Simulation summary

According to rev-vdW-DF2//r²SCAN+rVV10, dicarbonyl(methylcyclopentadienyl)(nitrosyl)molybdenum adsorbed on a full inhibitor layer of acetic acid (bound by AcOH + OH* → C2H3O2* + H2O; 5.4 per nm²), less one molecule per cell, on amorphous Al$_2$O$_3$ with 7.2 OH per 100 Å² of surface (lateral cell area: 1.11 nm²) (remark: not checked against measurements; one patch of a glass that a learned potential made; the reference layer relaxed to a lower form; the slab has a lower form) has an adsorption energy of the intact molecule, negative when bound of -0.78 eV.
At the optB88-vdW//r²SCAN+rVV10 level, RuO4 adsorbed on a full inhibitor layer of CF3COOH (bound by CF3COOH + OH* → C2O2F3* + H2O; 3.4 per nm²), less one molecule per cell, on amorphous SiO2 with 4.1 OH per nm² (1.45 nm² cell) (remark: not checked against measurements; one patch of a glass that a learned potential made; the slab has a lower form) shows an adsorption energy of the intact molecule, negative when bound of -0.53 eV.
According to rev-vdW-DF2//r²SCAN+rVV10, bis(ethylcyclopentadienyl)ruthenium adsorbed on a full inhibitor layer of aniline (bound by aniline → C6H6N* + ½ H2; 1.9 per nm²) on bare Ru(0001) (1.57 nm² cell) (remark: not checked against measurements) has an adsorption energy of the intact molecule, negative when bound of -0.87 eV.
According to r²SCAN+rVV10, tetrakis(dimethylamido)hafnium adsorbed on a full inhibitor layer of 1,3-dimethylimidazol-2-ylidene (bound by IMe → C5H7N2* + ½ H2; 3.4 per nm²), less one molecule per cell, on bare W(110) (1.48 nm² cell) (remark: not checked against measurements) has an adsorption energy of the intact molecule, negative when bound of -1.03 eV.
At the rev-vdW-DF2//r²SCAN+rVV10 level, 1,3-diisopropylimidazol-2-ylidene adsorbed on non-crystalline Si$_3$N$_4$ with 4.3 surface NH$_2$ and 4.3 surface NH per square nanometer (lateral cell area: 2.33 nm²) (remark: not checked against measurements; one patch of a glass that a learned potential made; the slab has a lower form) shows an adsorption energy of the intact molecule, negative when bound of -1.04 eV.
According to r²SCAN+rVV10, RuO4 adsorbed on a full inhibitor layer of benzenethiol (bound by PhSH → C6H5S* + ½ H2; 5.4 per nm²) on bare Cu(111) (1.48 nm² cell) (remark: not checked against measurements; the adsorbed precursor is ionized, so this holds only at about one per cell) has an adsorption energy of the intact molecule, negative when bound of -0.93 eV.
According to r²SCAN+rVV10, tetrakis(dimethylamido)hafnium adsorbed on a full inhibitor layer of pivalic acid (bound by tBuCOOH + OH* → C5H9O2* + H2O; 3.3 per nm²) on amorphous HfO$_2$ with 6.7 OH per 100 Å² of surface (lateral cell area: 1.19 nm²) (remark: not checked against measurements; one patch of a glass that a learned potential made) has an adsorption energy of the intact molecule, negative when bound of -0.64 eV.